SrLaCuSe3 (Pnma); r²SCAN+rVV10; hole effective mass along a 0.71 m0; hole effective mass along b 1.5 m0; hole effective mass along c 1.6 m0
Fe13Ti7O30 (P1); r²SCAN+U; conduction-band effective mass 8.90 m0